Q: What does r²SCAN ΔSCF on r²SCAN+rVV10 geometries give for an Al atom (bonded to O and 2 C, and to O of the surface) of intact adsorbed AlMe2(OiPr) on hydroxylated α-Al2O3(0001), with 15.3 bridging OH per nm² (coverage 0.73 per nm²) (remark: its lab check passed, but had no case like this)?
A: The core-level Al 2p3/2 binding-energy shift (relative to the substrate's own line) is -0.30 eV, the initial-state part of the Al 2p3/2 shift (relative to the substrate's own line) is -0.52 eV and the final-state (screening) part of the Al 2p3/2 shift (relative to the substrate's own line) is 0.22 eV.